Computed values

ZrO2, (010) film, about 8 Å thick / DFT (PBE) / ionization potential 3.7 eV
fluorite cadmium difluoride (110), d_slab = 5.6 Å / optB86b-vdW (remark: doubtful: it includes the strain energy of another functional's geometry) / surface energy 0.7 J/m²